Computed values

crystal  space group  method  volume [Å³/atom]
Re5Fe3  Cmmm  LDA  13
monoclinic AgAu6In2  No. 12  WC  18